Simulation summary

[DFT-r2SCAN] Zn3BeTe4 in P-43m: unit cell dimension a = 6.001 Å, ρ_calc = 5.499 g/cc, mean nearest-neighbour distance = 2.543 Å, mean nearest-neighbour (NN) distance of zinc for a coordination number of 4 = 2.638 Å
[DFT-HSE06] HgAgNaGeSSe3 in P1, (010)-plane biaxial strain: -1%: unit cell dimension a = 5.731 Å, b-axis length = 5.874 Å, lattice constant c = 7.433 Å, ρ_calc = 5.250 g/cc, mean nearest-neighbour distance = 2.429 Å, distance from sulfur to the closest atom in its first coordination shell = 2.221 Å